r2SCAN meta-GGA gives a Zr dopant on a Nb site in NbO5V (Pnma) (1 out of 4) a lattice constant a of 11.99 Å, a lattice constant b of 5.599 Å, a lattice constant c of 7.044 Å, a mean distance from the doped site to its 6 nearest neighbours of 2.076 Å and a change in volume per atom of 2.406 %. r2SCAN meta-GGA gives a Sn dopant on a Ge site in Ge2Ni3Ti (P63/mmc) (1 out of 12) a lattice constant a of 4.023 Å, a lattice constant c of 10.92 Å, a mean distance from the doped site to its 10 nearest neighbours of 2.664 Å and a change in volume per atom of 1.556 %. r2SCAN meta-GGA gives GaYZr2 (Cmcm) a lattice constant a of 4.312 Å, a lattice constant b of 20.71 Å, a lattice constant c of 4.243 Å, a density of 5.978 g/cm³, a mean distance to the nearest neighbour of 3.006 Å and a shortest distance between two atoms of 2.982 Å. r2SCAN meta-GGA predicts that a Fe dopant on a Pd site in BPd4Pt2 (Fddd) (1 out of 16) has a lattice constant a of 5.771 Å, a lattice constant b of 7.957 Å, a lattice constant c of 17.16 Å, a mean distance from the doped site to its nearest neighbour of 2.312 Å and a change in volume per atom of -0.417 %. r2SCAN+rVV10 gives Se substituting for Te (site 3 of 4) in GeBi4Te7 (P-3m1) (14.3% Se) a lattice constant a of 4.327 Å, a lattice constant c of 24.09 Å, a mean distance from the doped site to its 3 nearest neighbours of 2.893 Å and a change in volume per atom of -2.725 %. r2SCAN meta-GGA gives a Ni dopant on an Ir site in CsCl-type AlIr (1 out of 16) a lattice constant a of 2.987 Å, a mean distance from the doped site to its 8 nearest neighbours of 2.535 Å and a change in volume per atom of -0.603 %. r2SCAN+D3(BJ) gives a N dopant on a S site (next to 2 Mo and 1 Nb) in Mo3NbS3Se5 (Cm) (1 out of 6) a lattice constant a of 26.18 Å, a lattice constant b of 3.284 Å, a lattice constant c of 5.664 Å, a mean distance from the doped site to its 3 nearest neighbours of 1.984 Å and a change in volume per atom of 0.035 %. r2SCAN+D3(BJ) predicts that a Cl dopant on a Se site (site 7 of 7) in HfSe7Te3Zr4 (P3m1) (1 out of 21) has a lattice constant a of 3.820 Å, a lattice constant c of 32.01 Å, a mean distance from the doped site to its 3 nearest neighbours of 2.753 Å and a change in volume per atom of -0.266 %. r2SCAN meta-GGA gives CaCuO4Pt (Imma) a lattice constant a of 6.027 Å, a lattice constant b of 6.336 Å and a lattice constant c of 9.385 Å. r2SCAN meta-GGA predicts that ZrNbO4F (P2221) has a lattice constant a of 4.147 Å, a lattice constant b of 6.215 Å and a lattice constant c of 7.241 Å. r2SCAN meta-GGA gives Ba2BiNbO6 (I4/m) a lattice constant a of 6.028 Å and a lattice constant c of 8.673 Å. r2SCAN meta-GGA gives Hg2S4Se3Zn5 (Cm) a lattice constant a of 6.881 Å, a lattice constant b of 3.973 Å and a lattice constant c of 23.30 Å.